At the HISS level, indium on the silicon site near the interface of a-SiO₂ on a-InGaZnO₄ (1.4 Å into the amorphous SiO2 from interface 1, at a site bonded to 4 O) (remark: one site in one model; the same calculation in HSE06 missed its lab check) shows a thermodynamic transition level ε(+1/0) relative to the valence band maximum of amorphous InGaZnO₄ of 0.71 eV and a thermodynamic transition level ε(0/-1) relative to the valence band maximum of amorphous InGaZnO₄ of 0.99 eV.